First-principles data

HSE06 with independent particles, at long wavelengths gives CuZn2AlTe4 (space group I-42m) (wavelength: 248) a static refractive index (HSE06, independent-particle approximation) of 2.69 and a long-wavelength birefringence in the independent-particle approximation with HSE06 bands of 0.005.

r²SCAN+rVV10 predicts that ThBiSb (space group I4/mmm, tetragonal) has a volume per atom of 31 Å3/atom.

isotropic Eliashberg theory in r²SCAN gives Mo3GeB4 (space group P-6m2) (spin-orbit: if heavy) a superconducting critical temperature T_c (isotropic Migdal–Eliashberg, r2SCAN, with any spin–orbit coupling correction) of 6.4 K.

r²SCAN+U predicts that RbTl₃Cu₄O₄ (space group Cm, monoclinic) has a volume per atom of 20 Å3/atom.

r²SCAN predicts that Ti₄VC₅ (space group C2/m, monoclinic) has a density of 5.10 g/cm3, an energy above the lowest-energy combination of other phases of 9 meV per atom, a crystal binding energy relative to isolated atoms of 7.04 eV atom⁻¹ and a DOS at the Fermi level of 0.23 per eV per atom.

r²SCAN predicts that the (303̄1) surface of AgCd₃ (space group P6₃/mmc, hexagonal) has a surface formation energy of 0.7 J m-2.

phonons alone in r²SCAN, at 300 K predicts that ScNb₂GeC (space group Cmcm, orthorhombic) (spin-orbit: if heavy) has a r2SCAN electron-phonon resistivity at room temperature, SOC-corrected where applicable of 37.80 micro-ohm cm and a conduction-electron mean free path at room temperature calculated with r2SCAN plus any correction for spin-orbit interaction of 4.8 nm.

r²SCAN gives RaGaSi₅ (space group Pnma, orthorhombic) a modulus of rigidity (G) of 63 GPa and a Young's modulus of elasticity of 147 GPa.